1. La2FeIrSi4 in #38, 193Ir Mössbauer spectroscopy: r2SCAN iridium quadrupole splitting Δ 0.31 mm/s, principal EFG component V_zz at the Ir site 1.84 ×10²¹ V/m², (V_xx − V_yy)/V_zz at the Ir site 0.71